Calculated properties

Crystal  Case  Method  Remark  Base-10 logarithm of the oxidized-Co-to-SiO2 uptake rate ratio at 250 °C  Base-10 logarithm of the oxidized-Co-to-SiO2 uptake rate ratio at 400 °C
wurtzite CoO(0001) with 5.7 bridging OH per nm² (a model of cobalt's native oxide) versus amorphous SiO2 with 4.1 OH per nm²  initial uptake of MoCl5 after the inhibitor acetylacetone (enol) (100 Pa; a full layer wherever it stays), precursor pressure of 10 Pa  transition-state theory on r2SCAN+rVV10 (no better than guessing on published processes)  this method missed its lab check on sticking probabilities; first steps on ideal surfaces, not a film's selectivity; one patch of a glass that a learned potential made; the slab has a lower form; this approach missed its lab check on selectivity; uptake on SiO2 may be too low; uptake on oxidised Co may be too high  1.0  1.8